DFT results

## ZnGeN2 (R3m), (11-20) surface, 4.8 Å film
r2SCANh results
ionization potential (IP): 6.22 eV